[DFT-PBE] HfSnSe₂Te₂, free-standing 2D crystal: mean distance to the nearest neighbour = 2.768 Å, height between the outermost atoms = 3.713 Å, lattice constant a = 3.860 Å, lattice constant b = 6.976 Å, mean distance from the Sn site to its 6 nearest neighbours = 2.856 Å